According to HSE06, Pb<sub>2</sub>Mg<sub>2</sub>PAs<sub>3</sub> in #5 has a calculated E<sub>gap</sub> of 0.57 eV.
According to HSE06, BeCdPH in #156 has a formation energy per atom of 0.04 eV atom⁻¹.